Simulation summary

## hexagonal CoTiSi in P-62m, Mn(Ti), with 16.7% manganese
DFT (r2SCAN) results
density of states N(E) averaged over approximately E_F ± 0.4 eV: 0.597 states/eV per atom
electron spin polarization in an energy window around E_F: 6.27 %
net μ_spin per cell: 4.59 μ_B
maximum local spin moment: 3.172 μ_B

## orthorhombic Mo2S3Te in Pmm2, neutral V(Mo) (site 4 of 4), 24 atoms/cell
hybrid DFT (HSE06) results
theoretical energy gap between occupied and unoccupied states: 0.000 eV
maximum local spin moment: 0.468 μ_B

## orthorhombic Ta2O5 in Cmmm, Bi(Ta), with 8.33% bismuth
hybrid DFT (HSE06) results
a-axis length: 3.851 angstrom
cell parameter along the b axis: 13.08 angstrom
c-axis length: 3.858 angstrom
average distance from the impurity site to the 6 nearest atoms: 2.056 angstrom
volume change per atom: 1.102 %

## Zn2ZrMg, (110) thin film, ~9 Å thick
HISS results
theoretical E_g: 0.00 eV

## trigonal Hg5CdSe6 in P31m
vdW-DF2 results
formation energy per atom: -0.31 eV per atom

## orthorhombic NiTaP in Pnma, (100) slab, 6.0 Å slab
DFT (r2SCAN) results
nearest-neighbor distance averaged over all atoms: 2.334 angstrom
slab thickness between the outermost nuclei: 5.521 angstrom
shortest interatomic distance d_min: 2.179 angstrom

## monoclinic Cd2P3I in C2/c
hybrid DFT (HSE06) results
shortest interatomic distance d_min: 2.188 angstrom

## monoclinic Sn2Si4C3Ge3 in Pm
DFT (LDA) results
remark: doubtful
density of states N(E) averaged over approximately E_F ± 0.4 eV: 0.231 states/eV per atom

## orthorhombic CdO in Pmmn, neutral V(Cd) (site 1 of 2), 24 atoms/cell
DFT (PBEsol) results
net μ_spin per cell: 2 μ_B
maximum local spin moment: 0.388 μ_B

## Al2NP in Cm, (010) surface, 5.2 Å film
r2SCAN+D4 results
ionization potential (IP): 5.50 eV

## monoclinic Mo2TiZrC4 in C2/m
r2SCAN-L results
remark: doubtful: it includes the strain energy of another functional's geometry
formation energy per atom: -0.52 eV per atom

## orthorhombic Ti2BN in Cmcm
PBEsol+DMFT results
largest long-lived d-shell local moment in the paramagnetic state: 0.089 μ_B
largest unscreened (instantaneous) d-shell local moment: 1.550 μ_B